InGaZnO4 (amorphous), O atom (bonded to 1 In, 1 Ga and 1 Zn; 3.72 Å from the defect) at an O vacancy holding two H (charge 0; as two H on metals; the missing O was bonded to 2 In, 1 Ga and 1 Zn; nearest metals Ga at 2.1 Å, In at 2.2 Å, Zn at 2.3 Å, In at 2.5 Å and Zn at 3.2 Å) by LAK on r2SCAN geometries (remark: such values missed their lab check; a learned potential made the glass) => nuclear quadrupole coupling constant C_Q of ¹⁷O 4.84 MHz
α-cristobalite SiO2(101) with 4.9 Q3 silanols (single Si-OH) per nm², reaction O-SiMe3* + O3 → O-SiMe2(CH2-OOOH)* (oxidant's insertion; following O-H* + SiMe3(NMe2) → O-SiMe3* + HNMe2; the grafted Si is bonded to one O of the surface), surface cell area 1.63 nm² by rev-vdW-DF2//r2SCAN+rVV10 (remark: not checked against measurements; a spin crossing wasn't calculated; one determinant describes ozone poorly) => forward reaction barrier from the adsorbed state 0.77 eV, apparent barrier referenced to separated reactants 0.50 eV, barrier for the reverse reaction 2.27 eV, overall barrier height, largest energy difference between any state and a later, higher one 0.82 eV